{"formula": "trigonal NiCo2Pd", "sg": "P3m1, no. 156", "xc": "HSEsol", "density of electronic states g(E) within roughly 0.2 eV on either side of the Fermi level [states/eV per atom]": 0.505, "spin polarisation of the electronic states near the Fermi level [%]": -56.26, "maximum local spin moment [μ_B]": 2.046}
{"formula": "rhombohedral Ba6Re2N6O", "sg": "R-3, no. 148", "xc": "PBEsol+SOC", "remark": "doubtful", "density of electronic states g(E) within roughly 0.4 eV on either side of the Fermi level [states/eV per atom]": 0.543, "maximum local spin moment [μ_B]": 0.004}
{"formula": "monoclinic Ca2RuBiO6", "sg": "C2/m, no. 12", "xc": "MS-PBEl", "remark": "doubtful: the gap is so narrow that the bands may be crossed or inverted", "calculated bandgap [eV]": 0.03}
{"formula": "tetragonal Mg3BN3", "sg": "P4/mmm, no. 123", "case": "(001)-plane biaxial strain: -1%", "xc": "HSE06 hybrid DFT", "calculated direct gap E_g,dir [eV]": 1.665, "50th-percentile optical transition energy [eV]": 9.164, "E_strain [meV per atom]": 2.173, "direction-averaged in-plane stress σ_ip (positive for tension) [GPa]": -3.114}